DFT results

the gas-phase dissociation HfF(NH3)⁺ → HfF + NH3⁺ / ωB97M-V//ωB97X-D3(BJ) (remark: not checked against measurements; spin-contaminated) / 0 K dissociation energy 5.10 eV
cleavage of the silicon–chlorine bond by aqueous F⁻ on a halogen-etched silicon surface modeled as a Si(SiH3)3–Cl cluster, 4 further explicit waters, etchant at 1 mol/L, associative path / r2SCAN-D4/SMD//B3LYP-D4 (remark: this method missed its lab check; rough, as its top isn't a saddle) / free energy of activation ΔG_act (25 °C, max. rise from reactants or any prior minimum) 42.8 kJ mol⁻¹ / per-bond log10 TST rate (rate in s⁻¹) for 1 M etchant at T = 25 °C 5.3
amorphous InGaZnO4, In atom (bonded to 5 O; 2.81 Å from the defect) at an O vacancy holding one H (charge -1; as H on metal; the missing O was bonded to 3 In and 1 Zn; nearest metals In at 2.1 Å, Zn at 2.3 Å, In at 2.5 Å, In at 2.8 Å and Ga at 3.0 Å) / r2SCAN meta-GGA (remark: such values missed their lab check, which had only other elements; a learned potential made the glass; it may ionize in a larger cell; metals trap two of the electrons, and in HSE06 such forms are almost never as stable as charge +1; includes a lasting rearrangement of the glass; the sign means little, as η is near 1) / ¹¹⁵In C_Q 163 MHz / quadrupolar asymmetry parameter η_Q 0.98
ordinary oxygen site in the vicinity of the interface of amorphous HfO2 on amorphous In3GaZn2O8, 3.4 Å into the amorphous HfO2 from interface 2, total charge +1, reaction: O-H → H on another O, sought towards the channel's middle / HISS (remark: one path at one site in one model; the products have a lower arrangement; not checked against measurements) / back-reaction barrier, E_b,rev 0.22 eV / ΔE_rxn 0.07 eV
(-111)-oriented monoclinic HfO2 after surface hydroxylation (2.3 × 10¹⁴ terminal and 2.3 × 10¹⁴ bridging OH groups/cm²), F atom (in C5HF6O2; bonded to C; one of 6 alike) of reacted hexafluoroacetylacetone (enol) (split into C5HF6O2 (on Hf) and H (on O)), coverage 0.76 per nm² / PBEsol ΔSCF on r2SCAN+rVV10 geometries (remark: not checked against measurements; other products may be lower) / F 1s binding energy minus that of F bonded to C in gaseous hexafluoroacetylacetone at 1.35 Å from its non-hydrogen neighbor -0.96 eV
methylated a-SiO2 (SiOCH model) with 2.8 Si-CH3 and 1.4 OH per nm², reaction OctSH → C8H17S* + H* (by S-H scission, opening one of the surface's Si-O bonds; OctSH = 1-octanethiol), 2.90 nm² cell, gas at 10 Pa / transition-state theory on ωB97M-V//r2SCAN+rVV10 (remark: r2SCAN+rVV10 missed its lab check on sticking probabilities; one patch of a glass that a learned potential made; the product can fall back, so it assumes a further step that takes 1 s; the slab may have a lower form) / log10(net TOF / s⁻¹) at 150 °C, without competing reactions -10.7 / log10(net TOF / s⁻¹) at 250 °C, without competing reactions -10.8 / log10(net TOF / s⁻¹) at 350 °C, without competing reactions -11.5 / log10(net TOF / s⁻¹) at 450 °C, without competing reactions -12.0
bare Rh(111) surface, Cl atom (in Cl3Hf; bonded to Hf, and to Rh of the surface; one of 2 alike) of the adsorbed product of the step HfCl4 → HfCl3* + Cl*, coverage 1.01 per nm² / r2SCAN ΔSCF on r2SCAN+rVV10 geometries (remark: its lab check passed, but had no case like this; the product may have lower forms) / Fermi-referenced Cl 2p3/2 XPS binding energy calibrated to a single measured peak 198.76 eV
Ta(NH2)Br on N-terminated ε-TaN(10-11) / rev-vdW-DF2 / net Bader charge of the adsorbate 0.47 e / ΔΦ (after minus before adsorption) at one adsorbate per 1.12 nm² 0.14 eV / harmonic ν_max of the adsorbate 3415 cm-1
gaseous B(CF3)Cl2, name: dichloro(trifluoromethyl)borane / ωB97X-D3(BJ) / zero-point energy E_ZP 0.577 eV / lowest vibrational frequency in the harmonic approximation 20 cm-1 / maximum harmonic wavenumber ν̃_max 1347 cm-1
Si, substitutional chromium impurity (Cr_Si), charge -1, spin 3/2, about C3v symmetry / DD-PBE0 on HSE06 geometries / combined contribution of all chromium atoms to the net spin magnetisation 3.25 electrons / combined contribution of all silicon atoms to the net spin magnetisation -0.25 electrons
w-Al0.75Sc0.25N:B with B at 8.33% of cation sites, (0001) film at -1% biaxial strain, one quasi-random Al32Sc12B4N48 cell, uniform polarization reversal through the layered hexagonal structure / r2SCAN meta-GGA (remark: not checked against measurements) / ferroelectric switching energy barrier 265.6 meV per formula unit / E_reversed − E_initial (dopants fixed in place) 11.4 meV per formula unit
amorphous indium gallium zinc oxide with an atomic ratio of In:Ga:Zn = 2:1:1, O atom (bonded to 3 In and 1 Zn; 3.09 Å from the defect) at interstitial H (charge +1; as a hydroxyl; nearest metals Ga at 2.3 Å, Zn at 2.5 Å, In at 2.7 Å, Ga at 2.7 Å and Zn at 2.8 Å) / HSE06 on r2SCAN geometries (remark: such values missed their lab check; a learned potential made the glass) / nuclear quadrupole coupling constant C_Q of ¹⁷O 3.10 MHz
the reaction SiCl2I* → SiClI* + Cl* on Si-terminated HfSi(210) (axes b < c < a) / rev-vdW-DF2 / length of the breaking Si-Cl bond in the transition state 2.98 Å / abs(ν_imag) at the TS, rigid slab 70 cm-1 / net QTAIM charge on the adsorbate in the transition state -0.90 e / zero-point energy correction to the forward activation energy -0.01 eV
interstitial H near the a-HfO2/a-SiO2 interface, 4.0 Å into the amorphous SiO2 from interface 2, bonded to 1 O at charge +1, bonded to 1 Si at charge -1 / HISS (remark: one site in one model; includes a wider rearrangement of the stack; its depth differs with its charge; the same calculation in HSE06 missed its lab check) / Fermi level above the amorphous HfO2 VBM at which charge states +1 and -1 have equal formation energy 4.50 eV
solid Pt(C10H5F7NO)2 (C10H5F7NO has SMILES [O-]C(=Cc1ccccn1)C(F)(F)C(F)(F)C(F)(F)F), molecular crystal, space group P21/c, 2 formula units per primitive cell, hypothetical packing copied from the Pd analogue / PBE0-D4//rev-vdW-DF2 (remark: the same calculation in rev-vdW-DF2 missed its lab check on differences between like compounds) / sublimation energy at 0 K without ZPE 152.1 kJ mol⁻¹ / heat of sublimation at 298 K (approximated as static energy − 2RT) 147.1 kJ mol⁻¹ / D4 dispersion contribution to the static sublimation energy 171.8 kJ mol⁻¹
amorphous In-Zn-O with In:Zn = 1:1, In atom (bonded to 6 O at 2.11 to 2.46 Å), defect-free, quenched sample 3 / LAK on r2SCAN geometries (remark: such values missed their lab check, which had only other elements; a learned potential made the glass) / ¹¹⁵In C_Q 219 MHz
otherwise H-covered Si(110), reaction GeH4(g) → GeH3* + H* (dissociative adsorption; GeH3 goes to the Si atom and H to the Ge atom) at two bonded surface atoms (bare Si and bare Ge), 1.25 nm² cell / HSE06-D3(BJ)//r2SCAN+rVV10 with a CCSD(T) cluster correction (remark: not checked against measurements) / E_ads of the unreacted molecule (negative = bound) -0.33 eV
Ni2 Si1 [Pnma], carbon in an interstitial position (C_i) / PBEsol + defect scattering theory (remark: not checked against measurements) / isotropic average of the dilute-limit defect resistivity per at.% 18.1 μΩ cm per at.%
reaction PhEt* → cyclo[C(CHCH3)CHCHCHCHCH]* + H* on Mo(111), PhEt: ethylbenzene / RPBE//rev-vdW-DF2 / forward activation barrier from the adsorbed reactant 0.33 eV / transition-state energy referenced to the vapor-phase reactant 0.25 eV
the reaction NH2N* → NH2* + N* on Hf/N-terminated HfN(100) / optB88-vdW//rev-vdW-DF2 (remark: not checked against measurements; the program warned about an electronic state) / energy of reaction with all species adsorbed separately -1.15 eV
fcc Ir(100) with 7.6 H atoms per nm², deposited at random and annealed, mean of 2 samples, 118 Å² surface cell / LAK + Boltzmann transport (remark: the same calculation in r2SCAN missed its lab check) / 1 - p (0 for a specular surface) 0.430 / slope of film resistivity versus inverse thickness per surface, thick-film limit 3.23 μΩ cm nm
surface dissociation step CH3CHCHC* + * → CH3CCHC* + H* on Co/Si-terminated CoSi(100) / rev-vdW-DF2 (remark: not checked against measurements) / energy of reaction with all species adsorbed separately 0.21 eV
isolated neutral B–Ta atom pair, lowest electronic state found, the interaction energy over the bare nuclei's repulsion / scalar-relativistic r2SCAN (remark: not checked against measurements) / V(r)/[Z₁Z₂e²/(4πε₀r)] at a separation of 0.45 Å 0.0668 / V(r)/[Z₁Z₂e²/(4πε₀r)] at a separation of 0.5 Å 0.0540 / V(r)/[Z₁Z₂e²/(4πε₀r)] at a separation of 0.6 Å 0.0363
reaction Al(C2H5)2(acac)* → Al(C2H5)(acac)* + C2H5* on Al/Ir-terminated IrAl(110), acac: acetylacetonate / rev-vdW-DF2 (remark: this method missed its lab check; a bond is so stretched that an adsorbate may be little more than its pieces) / forward activation barrier from the adsorbed reactant 0.33 eV